With DFT (PBEsol), we obtain for Fe5Pt2Pd2Ni in P4mm a lattice parameter along the a axis of 2.648 Å, a unit-cell parameter c of 18.30 Å, a mass density of 12.17 g cm⁻³, an avg. NN distance r_NN of 2.598 Å and a shortest interatomic distance of 2.483 Å. Calculations on SnSi₃C₂Ge₂ in Fmm2 with r2SCAN meta-GGA yield a lattice parameter along the a axis of 6.437 Å, a lattice constant b of 7.682 Å and a unit-cell parameter c of 10.62 Å.